formula & system & functional & remark & ionisation energy [eV] \\
\hline
SnSSe & 2D sheet, two monolayers stacked with a 180° twist, sulfur above selenium & DFT-LDA & doubtful & 5.8 \\
MnBi$_2$Te$_4$ & 2D sheet, bilayer, 180° twist, Te on top of Te & vdW-DF-cx & - & 4.6 \\